Computed values

Formula, System, Method, Electron affinity [eV]
TlF-I, "isolated sheet, 1-layer slab", GGA-PBE, 1.87
orthorhombic perovskite BaZrS3 (100) surface, thickness t = 3.5 Å, r²SCAN, 3.99
AlN, "(11-20)-oriented slab, approximately 8 Å thick, with In on the outermost Al sites", revTPSS, 3.92
MgI2, isolated sheet, GGA-PBEsol, 2.70